First-principles data

Crystal & Space group & Method & V/N [Å³/atom] \\
\hline
CuK$_{2}$RbSe$_{2}$ & I4/mmm & SCAN+rVV10 & 37.1 \\
Sr6SnGeO2 & Fm-3m & MS-PBEl & 27.5 \\